Computed values

Pt3CoCa2 [C2/m] by HSE06 -> density of states within about 0.4 eV of the Fermi level 0.382 states/eV per atom, largest spin moment on one atom 2.074 μB
Sn4AgAu [C2/m] by LDA (remark: doubtful) -> density of states within about 0.4 eV of the Fermi level 0.408 states/eV per atom
Mn3LaO4 [Pm-3n] by PBEsol -> density of states within about 0.4 eV of the Fermi level 0.647 states/eV per atom, spin polarisation near the Fermi level -32.28 %, shear modulus (Hill average) 66.30 GPa, Young's modulus (Hill average) 167.1 GPa, elastic constant C11 171.6 GPa, elastic constant C12 88.20 GPa
Mg2HgO3 [P2/m], on the lattice of Mg2CdO3 by WC -> density of states within about 0.4 eV of the Fermi level 0.131 states/eV per atom
CrBaF6 [Fm-3m], collinear up-up-down state by optPBE-vdW -> density of states within about 0.4 eV of the Fermi level 0.524 states/eV per atom, spin polarisation near the Fermi level 33.21 %, largest spin moment on one atom 1.908 μB
In4SnTe7 [P-3m1] by LDA -> density of states within about 0.4 eV of the Fermi level 0.391 states/eV per atom
GaV4B [P4/mcc] by PBEsol -> density of states within about 0.4 eV of the Fermi level 0.672 states/eV per atom
Ta3AsS6 [P21/m] by r²SCAN+D3(BJ) -> density of states within about 0.4 eV of the Fermi level 0.405 states/eV per atom